compound	space group	method	remark	energy relative to the composition-weighted average of SnGe2SiO8 and SnHf2SiO8 in their Pm forms [meV atom⁻¹]
SnHfGeSiO8	Pm, No. 6	HSE06 hybrid DFT	doubtful: it includes the strain energy of another functional's geometry	20.98